DFT results

tetragonal LiO4I (space group I4_1/a), two-dimensional (2D) nanosheet, 2-layer-thick film | PBE+D3(BJ) | CBM depth below vacuum 6.41 eV